According to GGA-PBEsol, rhombohedral Pb4Sn4S4Te3Se in R3m has an energy of mixing from PbSnSSe and PbSnSTe in the R3m structure of 6.875 meV/atom.